{"compound": "monoclinic MoAs2", "space_group": "C2/m", "system": "(010) face, 4.9 Å thick film", "method": "DFT-LDA", "vacuum work function [eV]": 4.80}
{"compound": "cubic MgFeIr2", "space_group": "Fm-3m", "system": "(110) face, 6.4 Å thick film", "method": "r²SCAN", "N(E) within ~0.2 eV of E_F [states/eV per atom]": 0.821, "spin polarization near the Fermi level [%]": -10.46, "max. atomic spin moment m_s [μB]": 3.380}
{"compound": "CdI2-type NiO2", "system": "substitutional Sb on the Ni site, 1 in every 9 substituted", "method": "r2SCAN+D3(BJ)", "remark": "doubtful", "unit-cell edge length c [Å]": 4.388}
{"compound": "YTlGeBr6", "space_group": "P312", "system": "(11-20) surface, 3.6 Å film", "method": "mBEEF", "remark": "doubtful: it includes the strain energy of another functional's geometry", "surface formation energy [J m-2]": 0.17}
{"compound": "Pd10SeS", "space_group": "P-1", "method": "MS-B86bl", "N(E) within ~0.4 eV of E_F [states/eV per atom]": 0.766}
{"compound": "MgYPdAu", "system": "thin film exposing the (110) face, around 12 angstroms thick, outermost gold swapped out for silver", "method": "GGA-PBEsol", "vacuum work function [eV]": 3.46}
{"compound": "monoclinic Sc4AsSbBi2", "space_group": "P2/m", "system": "substitutional P on the Bi site (site 1 of 2), 1 in every 8 substituted", "method": "SOGGA", "N(E) within ~0.4 eV of E_F [states/eV per atom]": 0.251}
{"compound": "rhombohedral Ir4Sb4Se3S", "space_group": "R3", "method": "GGA-PBEsol", "formation energy [eV per atom]": -0.48}